Calculated properties

crystal; case; method; remark; result
amorphous HfO₂ surface bearing 6.7 OH groups per nm²; "reaction [C6H6N]* + Hf(NO3)4 → NO3* + [C6H6N]Hf(NO3)3 at a full inhibitor layer of aniline (bound by aniline + OH* → C6H6N* + H2O; 4.2 per nm²), 1.19 nm² supercell, gas pressure 10 Pa"; transition-state theory on r2SCAN+rVV10; "not checked against measurements; from a constrained structure, not a true saddle; one patch of a glass that a learned potential made; the true top may be higher; with estimated vibrations"; "log10 of the prefactor of the reaction from the adsorbed state in s⁻¹ (250 °C) 10.1; log10 of the rate constant of the reaction from the adsorbed state in s⁻¹ (250 °C) -3.8; log10 of the reverse rate constant in s⁻¹ (250 °C) -5.1; log10 of the reaction probability per collision (250 °C) -17.6"
clean TiN (100) facet; "reaction Mo(CO)6 → Mo(CO)5* + CO* at a full inhibitor layer of ethanethiol (bound by EtSH → C2H5S* + ½ H2; 5.0 per nm²), 1.78 nm² supercell, gas pressure 10 Pa"; transition-state theory on r2SCAN+rVV10; "not checked against measurements; its electronic state is in doubt; with estimated vibrations"; "log10 of the prefactor of the reaction from the adsorbed state in s⁻¹ (250 °C) 10.6; log10 of the rate constant of the reaction from the adsorbed state in s⁻¹ (250 °C) -9.9"
bare (110) face of tungsten; "reaction Ru(EtCp)2 → Ru(EtCp)* + EtCp* (Ru(EtCp)2 = bis(ethylcyclopentadienyl)ruthenium) at a full inhibitor layer of butanethiol (bound by BuSH → C4H9S* + ½ H2; 6.1 per nm²), less one molecule per cell,, 1.48 nm² supercell, gas pressure 10 Pa"; transition-state theory on r2SCAN+rVV10; "not checked against measurements; a structure isn't fully relaxed; from a constrained structure, not a true saddle; the reference layer relaxed to a lower form; with estimated vibrations"; "log10 of the prefactor of the reaction from the adsorbed state in s⁻¹ (250 °C) 12.6; log10 of the rate constant of the reaction from the adsorbed state in s⁻¹ (250 °C) -32.0"
bare (111) face of copper; "reaction Ta(NtBu)(NMe2)3 → C10H26N4Ta* + H* (by C-H scission; Ta(NtBu)(NMe2)3 = (tert-butylimido)tris(dimethylamido)tantalum) at a full inhibitor layer of butanethiol (bound by BuSH → C4H9S* + ½ H2; 6.1 per nm²), 1.48 nm² supercell, gas pressure 10 Pa"; transition-state theory on r2SCAN+rVV10; "not checked against measurements; a surface atom is drawn up, over an unknown barrier; from a constrained structure, not a true saddle; with estimated vibrations"; "log10 of the prefactor of the reaction from the adsorbed state in s⁻¹ (250 °C) 11.1; log10 of the rate constant of the reaction from the adsorbed state in s⁻¹ (250 °C) -26.4"
bare Ru(0001); reaction MoO2(acac)2 → MoO(acac)2* + O* (MoO2(acac)2 = bis(acetylacetonato)dioxomolybdenum), 1.57 nm² cell, gas at 10 Pa; transition-state theory on r2SCAN+rVV10; "this method missed its lab check on sticking probabilities; a bond of the adsorbed molecule is much longer than in the gas; an unconfirmed saddle; with estimated vibrations"; "log10 of the prefactor of the reaction from the adsorbed state in s⁻¹ (250 °C) 13.7; log10 of the rate constant of the reaction from the adsorbed state in s⁻¹ (250 °C) 12.1"